DFT results

formula & space group & case & method & remark & result \\
\hline
Nb & Im-3m, No. 229 & free-standing wire, 1.97 nm across and running along [111],, 48 atoms per unit cell, T = 300 K, transport along the wire axis & PBEsol on rescaled r²SCAN geometries & not checked against measurements; the k-mesh may miscount a channel & ballistic conductance (Fermi level shifted by -0.2 eV) 31.4 G₀; ballistic conductance (Fermi level shifted by -0.1 eV) 34.3 G₀; ballistic conductance (Fermi level shifted by +0.1 eV) 32.8 G₀; ballistic conductance (Fermi level shifted by +0.2 eV) 33.8 G₀ \\
RhAl & Pm-3m & free-standing 0.57 nm diameter [111] nanowire, 10 atoms per repeat, as Al5Rh5, 300 K, current along the wire & r²SCAN & not checked against measurements & ballistic conductance (Fermi level shifted by -0.2 eV) 2.00 G₀; ballistic conductance (Fermi level shifted by -0.1 eV) 1.77 G₀; ballistic conductance (Fermi level shifted by +0.1 eV) 2.67 G₀; ballistic conductance (Fermi level shifted by +0.2 eV) 2.67 G₀ \\
RuSi & Pm-3m & free-standing 0.78 nm diameter [110] nanowire, 16 atoms per repeat, as Ru8Si8, 300 K, current along the wire & RPBE on rescaled r²SCAN geometries & not checked against measurements & ballistic conductance (Fermi level shifted by -0.2 eV) 5.11 G₀; ballistic conductance (Fermi level shifted by -0.1 eV) 5.47 G₀; ballistic conductance (Fermi level shifted by +0.1 eV) 5.06 G₀; ballistic conductance (Fermi level shifted by +0.2 eV) 4.59 G₀ \\
Os & P63/mmc, No. 194 & free-standing wire, 0.44 nm across and running along [2-1-10],, 3 atoms per unit cell, T = 300 K, transport along the wire axis & PBEsol on rescaled r²SCAN geometries & not checked against measurements & ballistic conductance 2.53 G₀; ballistic conductance per cross-sectional area 1.28 ×10¹⁵ S/m²; ratio to the bulk's ballistic conductance per area 1.08; ratio to the bulk's conductivity (at the same constant relaxation time) 0.691; share of the ballistic conductance in the majority spin channel 40 % \\
Al & Fm-3m, No. 225 & free-standing wire, 2.1 nm across and running along [111],, 151 atoms per unit cell, T = 300 K, transport along the wire axis & RPBE on rescaled r²SCAN geometries & not checked against measurements; the k-mesh may miscount a channel & ballistic conductance (Fermi level shifted by -0.2 eV) 26.9 G₀; ballistic conductance (Fermi level shifted by -0.1 eV) 31.1 G₀; ballistic conductance (Fermi level shifted by +0.1 eV) 31.5 G₀; ballistic conductance (Fermi level shifted by +0.2 eV) 28.3 G₀ \\
Ta & Im-3m & free-standing 1.52 nm diameter [100] nanowire, 33 atoms per repeat, 300 K, current along the wire & PBEsol on rescaled r²SCAN geometries & not checked against measurements; a slightly lower magnetic state may exist & ballistic conductance 26.6 G₀; ballistic conductance per cross-sectional area 1.16 ×10¹⁵ S/m²; ratio to the bulk's ballistic conductance per area 0.628; ratio to the bulk's conductivity (at the same constant relaxation time) 0.405 \\
RuAl & Pm-3m & free-standing 0.98 nm diameter [110] nanowire, 24 atoms per repeat, as Al12Ru12, 300 K, current along the wire & PBEsol on rescaled r²SCAN geometries & not checked against measurements & ballistic conductance (Fermi level shifted by -0.2 eV) 8.93 G₀; ballistic conductance (Fermi level shifted by -0.1 eV) 7.98 G₀; ballistic conductance (Fermi level shifted by +0.1 eV) 7.60 G₀; ballistic conductance (Fermi level shifted by +0.2 eV) 8.13 G₀ \\
ZrN & Fm-3m & free-standing 0.44 nm diameter [111] nanowire, 10 atoms per repeat, as Zr5N5, 300 K, current along the wire & PBEsol on rescaled r²SCAN geometries & not checked against measurements; gapped, so only thermal carriers conduct and the value is very unsure & ballistic conductance 0.0080 G₀; ballistic conductance per cross-sectional area 0.0041 ×10¹⁵ S/m²; ratio to the bulk's ballistic conductance per area 0.0035; ratio to the bulk's conductivity (at the same constant relaxation time) 0.0002 \\